Simulation summary

## orthorhombic HfO$_2$ [Pca2$_1$, #29], scandium-for-hafnium substitution adjacent to a magnesium-for-hafnium substitution, charge 0, spin 1/2, about C1 symmetry, nucleus: Hf with 7 O at 2.05 to 2.21 Å, 2.16 Å from the atom with the most spin
HSE06 results
remark: a lower, rearranged state exists; the electron may be partly the host's own; the isotropic part lacks core polarization
principal ¹⁷⁷Hf hyperfine value (smallest in size): -17.6 MHz
principal ¹⁷⁷Hf hyperfine value (middle in size): -18.9 MHz
principal ¹⁷⁷Hf hyperfine value (largest in size): -19.6 MHz

## HfZrO4 [Pc], La on Zr's site next to W on Hf's site, polar orthorhombic phase, Hf and Zr in alternate (001) planes, charge -2, spin 3/2, about C1 symmetry, nucleus: Hf with 7 O at 2.04 to 2.25 Å, 3.41 Å from the atom with the most spin
HSE06 results
remark: hardly checked against measurements for such a metal; the isotropic part lacks core polarization
principal ¹⁷⁷Hf hyperfine value (smallest in size): 3.58 MHz
principal ¹⁷⁷Hf hyperfine value (middle in size): 3.88 MHz
principal ¹⁷⁷Hf hyperfine value (largest in size): 4.25 MHz